First-principles data

According to r²SCAN, the Pd₄Cu₃Ga₂(101̄0) surface (P3̄m1) (3.6 Å thick film) (remark: doubtful) has a N(E) within ~0.2 eV of E_F of 0.269 states/eV per atom.

According to HISS, a (001)-cut slab of RhAsTe (thickness ~12 Å, Sb replacing the outermost As atoms) has a theoretical band gap of 0.8 eV.

According to PBEsol, AuAsO₃ (C2/m) has a lowest zone-center optical phonon frequency (negative if imaginary) of 88.21 1/cm.

At the HISS level, a neutral Zr-on-Pd antisite (site 3 of 4) in MgZr2Pd9 (P4/mmm) (24-atom cell) shows a N(E) within ~0.4 eV of E_F of 0.318 states/eV per atom.

According to BEEF-vdW, the In₄AsSb₃(010) surface (C2/m) (10.4 Å thick film) has a N(E) within ~0.2 eV of E_F of 0.477 states/eV per atom.

At the PBEsol level, TlNbOF₄ (C2) (remark: doubtful) shows a CBM effective mass of 1.89 m_e.

At the PET-MAD-S 1.6 (machine-learned potential) level, La₃Pt₂Ge₄ (C2/m) shows a formation energy from the elements of -1.1 eV per atom.

According to r²SCAN, a (001)-cut slab of SrIr₄Ga₂Ge₄ (~9 Å thick, indexed on the ordered crystal's axes) has a vacuum work function of 4.9 eV.

At the PBEsol level, Ag at the Ge position (AgGe) in MnCo₂Ge (Fm3̄m) (1 out of 8) shows a ΔE_sub of 2.3 eV.

According to GW (G0W0 from PBEsol), Sn2Ge6S4Te3Se (Cm) (remark: doubtful: the gap is so narrow that the bands may be crossed or inverted) has a theoretical band gap of 0.1 eV.

At the PBEsol level, La₃NOS₂ (C2/m) shows an elastic Debye temperature θ_D of 301.9 K.

At the LDA level, the YMoO₃(100) surface (Pnma) (11.8 Å thick film) (remark: not the ground state; doubtful: it includes the strain energy of another functional's geometry) shows a surface energy γ of 1.7 J/m².